DFT results

When Li2AgIn in F-43m is calculated with anisotropic Eliashberg theory in PBEsol, the Tc obtained by solving the anisotropic Eliashberg equations is 0.1 K.

When La2RhN3 in Immm is calculated with anisotropic Eliashberg theory in PBEsol, the Tc obtained by solving the anisotropic Eliashberg equations is 0.0 K.

We ran anisotropic Eliashberg theory in PBEsol on TiBeB in P-6m2 and found that its Tc obtained by solving the anisotropic Eliashberg equations is 0.1 K.

When Sr6GaGe in Amm2 is calculated with anisotropic Eliashberg theory in PBEsol, the Tc obtained by solving the anisotropic Eliashberg equations is 0.2 K.